DFT results

formula  space group  case  functional  remark  result
RhSi  Pnma  (100)-oriented surface, outer planes as cut: Rh2/Si/Si/Rh2 at depths of 0.0/1.0/1.8/2.8 Å, axes: 5.6 × 3.1 × 6.4 Å  r2SCAN+rVV10//rev-vdW-DF2  not checked against measurements  surface energy (at mid-range chemical potentials) 3.3 J/m²
aqueous-phase [Ta(C3H7NO2)(OH)5]  -  octahedral, singlet, ligand bound by 1 carboxyl O, protonated at amine N; ligand, in any protonation state: β-alaninate  B3LYP-D4/C-PCM with no outer waters  -  bond length from Ta to the ligand's carboxyl O 2.150 Å; shortest bond length from Ta to hydroxide 1.954 Å; longest bond length from Ta to hydroxide 2.049 Å
SiI_ads + H_ads -> HI_ads + Si_ads on NiSi2(111) (Si-terminated)  -  -  harmonic transition-state theory on optB88-vdW//rev-vdW-DF2  the same calculation in rev-vdW-DF2 missed its lab check on barriers  log10 of the forward rate constant in s⁻¹ (200 °C, per site at unit coverages) 3.2; log10 of the forward rate constant in s⁻¹ (300 °C, per site at unit coverages) 4.8; log10 of the forward rate constant in s⁻¹ (400 °C, per site at unit coverages) 6.0; log10 of the backward rate constant in s⁻¹ (300 °C, per site at unit coverages) 12.5
the reaction CH3CCH* → CH3CC* + H* on Mo/N-terminated β-Mo2N(001)  -  -  rev-vdW-DF2  this method missed its lab check  activation barrier from the adsorbed reactant 0.41 eV; energy of the transition state relative to the gas-phase reactant -2.39 eV
amorphous SiO2 with 4.1 OH/nm²  -  hexafluoroacetylacetone (enol) adsorbed, 1.45 nm² cell  transition-state theory on rev-vdW-DF2//r2SCAN+rVV10  not checked against measurements; one patch of a glass that a learned potential made; the slab has a lower form  Arrhenius activation energy of molecular desorption (250 °C) 0.68 eV; log10 of the rate constant of molecular desorption in s⁻¹ (150 °C) 10.1; log10 of the rate constant of molecular desorption in s⁻¹ (250 °C) 11.7; log10 of the rate constant of molecular desorption in s⁻¹ (350 °C) 12.7
gas-phase fragmentation pathway [MgCl]⁻ → [Cl]⁻ + Mg  -  -  ωB97M-V//ωB97X-D3(BJ)  not checked against measurements  dissociation energy at 0 K 1.10 eV
Bi2Ni3S2  C2/m  r2SCAN structure, axes c < b < a  PBEsol + Boltzmann transport with a constant mean free path  not checked against measurements  transverse orbital magnetoresistance Δρ/ρ (averaged over three axes, with field times mean free path at 100 T nm) 1.6 %; transverse orbital magnetoresistance Δρ/ρ (averaged over three axes, with field times mean free path at 1000 T nm) 45 %; longitudinal orbital magnetoresistance Δρ/ρ (averaged over three axes, with field times mean free path at 100 T nm) 0.94 %; longitudinal orbital magnetoresistance Δρ/ρ (averaged over three axes, with field times mean free path at 1000 T nm) 19 %
ordered Hf0.5Zr0.5O2  P2_1  Zr-site Gd, an ordered alloy  r2SCAN with HSE06 band edges  the carriers may be the host's own; a charge may not be stable; this method missed its lab check  highest stable charge 1 e
a-InGaZnO4 model prepared by cooling at 270 K/ps  -  In atom (bonded to 5 O at 2.09 to 2.20 Å), defect-free, quenched sample 6  LAK on r2SCAN geometries  such values missed their lab check, which had only other elements; a learned potential made the glass  quadrupole coupling C_Q of ¹¹⁵In 172 MHz
the gas-phase reaction Ti(C5Me5)Br3 → Ti(C5Me5)Br2 + Br  -  -  PBE0-D3(BJ)  the functionals disagree widely  bond dissociation enthalpy at 298 K 295.6 kJ/mol; reaction entropy at 298 K and 1 bar 146 J/(mol K)
the gas-phase dissociative electron attachment e⁻ + GeHCl2 → GeHCl⁻ + Cl  -  -  PBE0-D3(BJ)//ωB97X-D3(BJ)  not checked against measurements  thermochemical threshold energy at 0 K 1.35 eV
gaseous ZnMe(dmp)⁺  -  doublet, cation of: (3-dimethylaminopropyl)(methyl)zinc  ωB97X-D3(BJ)  -  zero-point energy 5.539 eV
a free-standing (100) film of 6 cation layers cut from monoclinic (P21/c) ZrO2  -  with 1 NH3 taken up on each face per 28 Å² cell  r2SCAN+rVV10  not checked against measurements; sensitive to the arrangement of H; the k-mesh can miss a band edge  electron affinity (from the bulk band edge, mean of both faces) 1.69 eV
amorphous In-Ga-Zn oxide (In:Ga:Zn = 10:1:1)  -  Ga atom (bonded to 4 O; 3.90 Å from the defect) at interstitial H (charge +1; as a hydroxyl; nearest metals In at 2.5 Å, In at 2.6 Å, Zn at 2.8 Å, In at 3.1 Å and Ga at 3.3 Å)  r2SCAN  not checked against measurements; a learned potential made the glass; without the cell's charged background, about 0.2 eV higher per unit of positive charge; with the core hole its sign may differ  initial-state Ga 1s binding-energy shift (relative to its element's mean in the defect-free film) 0.45 eV; initial-state Ga 1s binding-energy shift (relative to the same atom without the defect) 0.01 eV
Al2O3 glass  -  reaction Al-O + H2O → Al-OH + H-O of one molecule with one Al-O bond, at one 1.83 Å bond picked for a low transition state and for a low product, with the attacked Al bonded to 5 O, and the leaving O to 3 Al at angles of 118° and 148° to the bond, with the molecule beside it, before it reacts  r2SCAN+rVV10  a learned potential made the glass; other bonds change too  Bader charge of the attacked Al 2.53 e; Bader charge of the leaving O -1.65 e; Bader charge of the molecule's O -1.42 e; Bader charge of the transferred H 0.69 e
aqueous [In(C3H4N2)(OH)(H2O)4]²⁺ ion  -  octahedral, singlet, ligand bound by 1 ring N, protonated at ring N; ligand, in any protonation state: pyrazole  ωB97M-V/SMD//B3LYP-D4 with 12 explicit outer waters  a structure keeps a stray imaginary mode  total intrinsic atomic orbital charge on the outer waters 0.57 e
gaseous GaF3  -  name: gallium trifluoride  r2SCAN-D4//ωB97X-D3(BJ)  this method's mean absolute error is over its lab check's limit  vertical ionization energy 13.84 eV
gas-phase ion-pair formation e⁻ + SiH(NHMe) → Si(NHMe)⁺ + H⁻ + e⁻  -  -  PBE0-D3(BJ)//ωB97X-D3(BJ)  not checked against measurements  thermochemical threshold energy at 0 K 9.23 eV
oxygen interstitial near the heterointerface of an amorphous HfO2 film on amorphous InGaZnO4  -  1.4 Å into the amorphous InGaZnO4 from interface 1, bonded to 1 O at charge +2, bonded to 1 Ga + 3 Zn at charge -2  HISS  one site in one model; a metastable level in HSE06; includes a wider rearrangement of the stack; the defect moves or rebonds away from this site; not converged with the cell's size; the same calculation in HSE06 missed its lab check  transition level above valence band of amorphous InGaZnO4 (+2/+1) 2.47 eV
4H-SiC  P63mc  interstitial F next to interstitial O, 4H polytype, charge -1, on the C site with 4 Si at 1.88 to 1.90 Å, atom: O with 1 C at 1.43 Å and 2 Si at 1.63 to 1.91 Å, part of the defect  PBEsol ΔSCF on r2SCAN geometries  such values missed their lab check  core-level O 1s binding-energy shift (relative to O on C's site at charge +2) -2.42 eV
gas-phase dissociative electron attachment e⁻ + PCl2(NEtMe) → PCl2 + NEtMe⁻  -  -  B2GP-PLYP-D3(BJ)//ωB97X-D3(BJ)  not checked against measurements  thermochemical threshold energy at 0 K 2.51 eV
6H-CaAlSi  P63/mmc  r2SCAN structure  HSE06  -  product ρλ of resistivity and mean free path (constant mean free path, along a) 18.2 ×10⁻¹⁶ Ω m²; product ρλ of resistivity and mean free path (constant mean free path, along c) 53.4 ×10⁻¹⁶ Ω m²; product ρλ of resistivity and mean free path (constant mean free path, from the conductivity's mean over directions) 23.3 ×10⁻¹⁶ Ω m²
CNb  Fm-3m  C-site Al  PBEsol on r2SCAN geometries  not checked against measurements; the ideal crystal is unstable in this method  solution energy (against bulk Al and diamond) 4.50 eV
reaction H2* → 2 H* on Ru(0001) precovered with 0.6 cymene per nm²  -  1.59 nm² cell, cymene: p-cymene  harmonic transition-state theory on rev-vdW-DF2  this method missed its lab check on clean surfaces' barriers  log10 of the backward rate constant in s⁻¹ (300 °C, per site at unit coverages) 7.9; log10 of the reaction probability per collision from the gas (300 °C, if the layer doesn't block it) 0.0